crystal  system  theory  remark  bond dissociation energy at 0 K [eV]
the gas-phase dissociation iPr-amd → (CH3)2CHNCNCH(CH3)2 + CH3  parent molecule: the neutral radical of the N,N'-diisopropylacetamidinato ligand  ωB97M-V//ωB97X-D3(BJ)  not checked against measurements  1.09